Computed values

According to HSE06, ScIn2N3 [P3m1, #156] has a calculated direct gap Eg,dir of 1.697 eV.
At the HSE12s level, a (11-20)-oriented surface of BeZn2Se2Te [P3m1, #156] (8.0-Å-thick slab) shows a calculated direct gap Eg,dir of 3.077 eV.